Calculated properties

La6Ir3Sn (P21/m) was studied in r2SCAN, where its La 5d partial density of states at the Fermi level per eV per La atom equals 0.74, its La 4f partial density of states at the Fermi level per eV per La atom equals 0.067, its Ir 5d partial density of states at the Fermi level per eV per Ir atom equals 0.11, its Sn 5s partial density of states at the Fermi level per eV per Sn atom equals 0.013 and its Sn 5p partial density of states at the Fermi level per eV per Sn atom equals 0.42.